The reaction O-H* + MoCl5 → O-MoCl4* + HCl at a full inhibitor layer of (dimethylamino)trimethylsilane (bound by SiMe3(NMe2) + H* → SiC3H9* + C2H7N; 2.5 per nm²), less one molecule per cell, on amorphous Si2N2O (1.7 NH2/nm², 3.4 OH/nm², 3.4 NH/nm²) (1.18 nm² cell) was studied in HSE06-D3(BJ)//r2SCAN+rVV10 (remark: not checked against measurements; an unconfirmed saddle; its edge-sharing tetrahedra may be unusually reactive; one patch of a glass that a learned potential made; the slab has a lower form), where its transition-state energy (relative to the separated reactants) equals -0.34 eV and its shift of the transition-state energy by the inhibitor (inhibited less uninhibited surface, each at its best site) equals 0.74 eV.
N on C's site next to interstitial O in 4H-SiC in P63mc (4H polytype, charge 0, spin 1/2, on the quasi-cubic site of C, about Cs symmetry, nucleus: Si with 1 N at 1.81 Å and 3 C at 1.87 Å, 2.73 Å from the atom with the most spin) was studied in DD-PBE0 on HSE06 geometries (remark: this charge is never the stable one; rough, as it's sensitive to the k-mesh; the isotropic part lacks core polarization), where its isotropic ²⁹Si hyperfine coupling a equals -10.0 MHz and its axial ²⁹Si hyperfine coupling b (A∥ = a + 2b) equals -3.07 MHz.
Within rev-vdW-DF2, the band of the antisymmetric Si-N stretch of NH bonded to two Si (one mode per cell) at the reacting site before the step N-H* + Hf(NMe2)4 → N-Hf(NMe2)3* + HNMe2 on β-Si3N4(0001) with 6.0 NH2 and 6.0 NH per nm² (1.5 nm² cell) (remark: not checked against measurements; less sure, as it couples to atoms that were held) is found to have an infrared intensity (per cell, field normal to the surface) of 2.4 km/mol.
Within RPBE on rescaled r2SCAN geometries, a N interstitial in tantalum monocarbide (TaC) in Fm-3m (most stable site, N next to 1 C, N taken from NH3 with release of H2) (remark: not checked against measurements) is found to have a solution energy (without zero-point energy) of 5.09 eV and a solution energy (with zero-point energy from r2SCAN) of 4.73 eV.